First-principles data

revPBE run on WS2 (tungsten disulphide), 2D sheet, isotropic in-plane strain of +3% finished: lowest optical phonon at the zone centre (negative if imaginary) = 271.2 cm⁻¹
PBE+D3(BJ) run on CdZn2S3 (space group I-4m2), -1% biaxial strain in the (001) plane finished: theoretical band gap = 1.6 eV